Calculated properties

Task: estimate the DFT (r2SCAN) result for a free-standing 0.45 nm thick (100) film of NiSi2 (Fm-3m) (3 atomic layers, both faces Si-terminated, 300 K, current along [011], by projection on atomic spheres).
Answer: relative contribution of atomic layer 1 from the top (silicon) to the ballistic conductance 30.9 % and relative contribution of atomic layer 2 from the top (nickel) to the ballistic conductance 38.2 %

Task: estimate the DFT (r2SCAN) result for a freestanding nanowire (growth direction [100], diameter 1.85 nm) of AlIr (Pm-3m, cubic) (60 atoms per repeat, as Al30Ir30, 300 K, current along the wire, by projection on atomic spheres) (remark: the k-mesh may miscount a channel).
Answer: relative contribution of under-coordinated atoms to the ballistic conductance 60.0 %

Task: estimate the DFT (r2SCAN) result for a freestanding 1.09 nm thick membrane with (110) surface orientation, made of iridium (Ir) (Fm-3m, cubic) (8 atomic layers, with 9.5 H atoms/nm² adsorbed in an ordered layer on the top face, 300 K, current along [1-10], by projection on atomic spheres).
Answer: ballistic conductance projected onto the H adsorbate, normalized to the total 0.2 %, fraction of the ballistic conductance carried by layer 1 from the top 15.8 %, fraction of the ballistic conductance carried by layer 2 from the top 14.6 %, fraction of the ballistic conductance carried by layer 3 from the top 9.9 %, fraction of the ballistic conductance carried by layer 4 from the top 9.9 % and fraction of the ballistic conductance carried by layer 5 from the top 10.6 %

Task: estimate the DFT (r2SCAN) result for a freestanding 1.88 nm thick membrane with (110) surface orientation, made of scandium trialuminide (Al<sub>3</sub>Sc) (Pm-3m, cubic) (13 atomic layers, both faces Al-terminated, 300 K, current along [001], by projection on atomic spheres).
Answer: relative contribution of atomic layer 1 from the top (aluminum) to the ballistic conductance 5.0 %, proportion of the total ballistic conductance G<sub>bal</sub> on the Al and Sc atoms of plane 2 from the top 14.1 %, relative contribution of atomic layer 3 from the top (aluminum) to the ballistic conductance 3.3 %, proportion of the total ballistic conductance G<sub>bal</sub> on the Al and Sc atoms of plane 4 from the top 12.0 %, relative contribution of atomic layer 5 from the top (aluminum) to the ballistic conductance 3.2 % and proportion of the total ballistic conductance G<sub>bal</sub> on the Al and Sc atoms of plane 6 from the top 11.0 %

Q: What does DFT (r2SCAN) give for a freestanding 0.57 nm thick membrane with (110) surface orientation, made of copper dialuminide (CuAl<sub>2</sub>) (I4/mcm, tetragonal) (5 atomic layers, both faces Al-terminated and cut 1.35 Å above the next Al layer, with 4.9 O atoms/nm² adsorbed in an ordered layer on the top face, 300 K, current along [001], by projection on atomic spheres)?
A: The ballistic conductance projected onto the O adsorbate, normalized to the total is 7.7 %, the relative contribution of atomic layer 1 from the top (aluminum) to the ballistic conductance is 9.7 %, the relative contribution of atomic layer 2 from the top (aluminum) to the ballistic conductance is 7.1 %, the relative contribution of atomic layer 3 from the top (copper) to the ballistic conductance is 48.0 %, the relative contribution of atomic layer 4 from the top (aluminum) to the ballistic conductance is 10.9 % and the relative contribution of atomic layer 5 from the top (aluminum) to the ballistic conductance is 16.6 %.

Task: estimate the DFT (r2SCAN) result for a free-standing 1.26 nm diameter [100] nanowire of WSi2 (I4/mmm) (30 atoms per repeat, as W10Si20, 300 K, current along the wire, by projection on atomic spheres) (remark: another spin state competes).
Answer: relative contribution of under-coordinated atoms to the ballistic conductance 81.0 %

Q: What does DFT (r2SCAN) give for a free-standing 3.02 nm thick (0001) film of MoP (P-6m2) (19 atomic layers, both faces P-terminated, 300 K, current along [11-20], by projection on atomic spheres)?
A: The relative contribution of atomic layer 7 from the top (phosphorus) to the ballistic conductance is 0.4 %, the relative contribution of atomic layer 8 from the top (molybdenum) to the ballistic conductance is 10.1 %, the relative contribution of atomic layer 9 from the top (phosphorus) to the ballistic conductance is 0.5 % and the relative contribution of atomic layer 10 from the top (molybdenum) to the ballistic conductance is 10.3 %.

Q: What does DFT (r2SCAN) give for a freestanding 1.9 nm thick membrane with (110) surface orientation, made of ruthenium aluminide (RuAl) (Pm-3m, cubic) (9 atomic layers, with 7.9 O atoms/nm² adsorbed in an ordered layer on the top face, 300 K, current along [001], by projection on atomic spheres) (remark: magnetic here, unlike the bulk, perhaps spuriously; functionals differ widely on its moments)?
A: The proportion of the total ballistic conductance G<sub>bal</sub> on the Al and Ru atoms of plane 6 from the top is 11.5 %, the proportion of the total ballistic conductance G<sub>bal</sub> on the Al and Ru atoms of plane 7 from the top is 10.8 %, the proportion of the total ballistic conductance G<sub>bal</sub> on the Al and Ru atoms of plane 8 from the top is 11.1 % and the proportion of the total ballistic conductance G<sub>bal</sub> on the Al and Ru atoms of plane 9 from the top is 11.8 %.

Q: What does DFT (r2SCAN) give for a freestanding 2.96 nm thick membrane with (101) surface orientation, made of molybdenum disilicide (MoSi<sub>2</sub>) (I4/mmm, tetragonal) (30 atomic layers, both faces Si-terminated and cut 0.99 Å above the next Mo layer, 300 K, current along [010], by projection on atomic spheres)?
A: The relative contribution of atomic layer 1 from the top (silicon) to the ballistic conductance is 3.6 %, the relative contribution of atomic layer 2 from the top (molybdenum) to the ballistic conductance is 22.4 %, the relative contribution of atomic layer 3 from the top (silicon) to the ballistic conductance is 0.9 %, the relative contribution of atomic layer 4 from the top (silicon) to the ballistic conductance is 0.9 %, the relative contribution of atomic layer 5 from the top (molybdenum) to the ballistic conductance is 9.8 % and the relative contribution of atomic layer 6 from the top (silicon) to the ballistic conductance is 0.5 %.

Q: What does DFT-PBEsol give for a freestanding 2.99 nm thick membrane with (110) surface orientation, made of cobalt aluminide (CoAl) (Pm-3m, cubic) (15 atomic layers, 300 K, current along [001], by projection on atomic spheres)?
A: The proportion of the total ballistic conductance G<sub>bal</sub> on the Al and Co atoms of plane 7 from the top is 5.5 % and the proportion of the total ballistic conductance G<sub>bal</sub> on the Al and Co atoms of plane 8 from the top is 5.7 %.

Task: estimate the DFT (r2SCAN) result for a freestanding 0.61 nm thick membrane with (111) surface orientation, made of cobalt disilicide (CoSi<sub>2</sub>) (Fm-3m, cubic) (6 atomic layers, both faces Si-terminated and cut 0.77 Å above the next Co layer, with 8.2 F atoms/nm² adsorbed in an ordered layer on the top face, 300 K, current along [10-1], by projection on atomic spheres).
Answer: ballistic conductance projected onto the F adsorbate, normalized to the total 1.1 %, relative contribution of atomic layer 1 from the top (silicon) to the ballistic conductance 4.8 %, relative contribution of atomic layer 2 from the top (cobalt) to the ballistic conductance 36.4 %, relative contribution of atomic layer 3 from the top (silicon) to the ballistic conductance 5.3 %, relative contribution of atomic layer 4 from the top (silicon) to the ballistic conductance 5.2 % and relative contribution of atomic layer 5 from the top (cobalt) to the ballistic conductance 39.4 %

Q: What does DFT (r2SCAN) give for a freestanding 1.85 nm thick membrane with (010) surface orientation, made of titanium disilicide (TiSi<sub>2</sub>) (Fddd, orthorhombic) (with a the shortest axis and c the longest, 27 atomic layers, both faces Si-terminated and cut 0.72 Å above the next Ti layer, 300 K, current along [100], by projection on atomic spheres)?
A: The relative contribution of atomic layer 19 from the top (silicon) to the ballistic conductance is 0.9 %, the relative contribution of atomic layer 20 from the top (titanium) to the ballistic conductance is 8.3 %, the relative contribution of atomic layer 21 from the top (silicon) to the ballistic conductance is 1.0 %, the relative contribution of atomic layer 22 from the top (silicon) to the ballistic conductance is 0.9 %, the relative contribution of atomic layer 23 from the top (titanium) to the ballistic conductance is 8.1 % and the relative contribution of atomic layer 24 from the top (silicon) to the ballistic conductance is 0.9 %.